Simulation summary

- amorphous indium gallium zinc oxide with an atomic ratio of In:Ga:Zn = 2:1:1, Ga atom (with a share of the trapped electrons; neighbours O at 1.86, 1.91 and 1.97 Å; nearest metal Ga at 2.63 Å; 1.52 Å from the defect) at an O vacancy (charge 0; the missing O was bonded to 2 Ga and 1 Zn; nearest metals Ga at 1.4 Å, Ga at 1.5 Å, Zn at 2.1 Å, Ga at 2.8 Å and Ga at 3.7 Å): HSE06 ΔSCF on r2SCAN geometries (remark: not checked against measurements; a learned potential made the glass) Ga 2p XPS binding energy shift vs. the mean over Ga atoms in the defect-free film -0.33 eV
- amorphous indium gallium zinc oxide with an atomic ratio of In:Ga:Zn = 4:2:3, Ga atom (neighbours O at 1.81, 1.81 and 1.97 Å; H at 1.58 Å; nearest metal In at 2.91 Å; 1.58 Å from the defect) at an O vacancy holding one H (charge +1; as H on metal; the missing O was bonded to 1 In, 1 Ga and 1 Zn; nearest metals Ga at 2.0 Å, Zn at 2.0 Å, In at 2.2 Å, In at 3.2 Å and In at 3.3 Å): HSE06 ΔSCF on r2SCAN geometries (remark: not checked against measurements; a learned potential made the glass; includes a lasting rearrangement of the glass; without the cell's charged background, about 0.2 eV higher per unit of positive charge) Ga 2p XPS binding energy shift vs. the mean over Ga atoms in the defect-free film 0.36 eV
- amorphous form of Ga2O3, Ga atom (neighbours O at 1.87, 1.91, 1.94, 1.96 and 2.05 Å; nearest metal Ga at 2.93 Å; 2.72 Å from the defect) at interstitial H (charge +1; as a hydroxyl; nearest metals Ga at 2.4 Å, Ga at 2.5 Å, Ga at 2.5 Å, Ga at 2.7 Å and Ga at 2.8 Å): r2SCAN ΔSCF (remark: not checked against measurements; a learned potential made the glass; without the cell's charged background, about 0.2 eV higher per unit of positive charge) Ga 2p XPS binding energy shift vs. the mean over Ga atoms in the defect-free film 0.53 eV
- a-InGaZnO4 (low density, 5.53 g/cc), Ga atom (neighbours O at 1.80, 1.82 and 1.86 Å; H at 1.69 Å; nearest metal Ga at 3.15 Å; 1.69 Å from the defect) at an O vacancy holding one H (charge -1; as H on metal; the missing O was bonded to 3 In and 1 Ga; nearest metals Zn at 1.4 Å, In at 1.8 Å, In at 2.3 Å, Ga at 3.0 Å and Ga at 3.5 Å): r2SCAN ΔSCF (remark: not checked against measurements; a learned potential made the glass; metals trap two of the electrons, and in HSE06 such forms are almost never as stable as charge +1; includes a lasting rearrangement of the glass; without the cell's charged background, about 0.2 eV higher per unit of positive charge) Ga 2p XPS binding energy shift vs. the mean over Ga atoms in the defect-free film 0.07 eV
- amorphous In-Ga oxide (In:Ga = 3:1), Ga atom (neighbours O at 1.80, 1.85, 1.88 and 1.89 Å; nearest metal In at 2.96 Å; 2.99 Å from the defect) at an O vacancy (charge +2; the missing O was bonded to 2 In and 1 Ga; nearest metals In at 2.4 Å, In at 2.5 Å, Ga at 3.0 Å, In at 3.2 Å and Ga at 3.4 Å): HSE06 ΔSCF on r2SCAN geometries (remark: not checked against measurements; a learned potential made the glass; without the cell's charged background, about 0.2 eV higher per unit of positive charge) Ga 2p XPS binding energy shift vs. the mean over Ga atoms in the defect-free film 0.17 eV
- gallium mononitride (GaN), (F_N + F_i) complex, charge +1, atom: Ga with 3 N at 1.90 to 1.91 Å and 1 F at 1.93 Å, 1.9 Å from the defect: PBEsol ΔSCF on r2SCAN geometries (remark: such values missed their lab check, which had only other elements) Ga 2p binding energy shift with respect to the pristine bulk 0.96 eV
- amorphous indium gallium zinc oxide with an atomic ratio of In:Ga:Zn = 1:2:1, Ga atom (with a share of the trapped electrons; neighbours O at 1.87, 1.88 and 1.93 Å; nearest metal In at 2.56 Å; 4.06 Å from the defect) at interstitial H (charge -1; as a hydroxyl; nearest metals Zn at 2.3 Å, Ga at 2.4 Å, Zn at 2.9 Å, In at 2.9 Å and Ga at 3.0 Å): HSE06 ΔSCF on r2SCAN geometries (remark: not checked against measurements; a learned potential made the glass; metals trap two of the electrons, and in HSE06 such forms are almost never as stable as charge +1; includes a lasting rearrangement of the glass; without the cell's charged background, about 0.2 eV higher per unit of positive charge) Ga 2p XPS binding energy shift vs. the mean over Ga atoms in the defect-free film -0.52 eV
- amorphous indium gallium zinc oxide with an atomic ratio of In:Ga:Zn = 1:3:6, Ga atom (with a share of the trapped electrons; neighbours O at 1.82, 1.88 and 1.93 Å; nearest metal Ga at 2.35 Å; 4.18 Å from the defect) at interstitial H (charge -1; as a hydroxyl; nearest metals Zn at 2.3 Å, Zn at 2.4 Å, Ga at 2.4 Å, Zn at 2.7 Å and Zn at 2.9 Å): HSE06 ΔSCF on r2SCAN geometries (remark: not checked against measurements; a learned potential made the glass; metals trap two of the electrons, and in HSE06 such forms are almost never as stable as charge +1; without the cell's charged background, about 0.2 eV higher per unit of positive charge) Ga 2p XPS binding energy shift vs. the mean over Ga atoms in the defect-free film -0.52 eV